First-principles data

[HSEsol] FeGa3 [P4_2/mnm, tetragonal]: calculated energy band gap = 0.9 eV
[LAK] PrScO3 [Pnma, orthorhombic], on the r2SCAN structure (remark: 4f levels left out): calculated energy band gap = 5.0 eV [observed: band gap = 4.74 eV]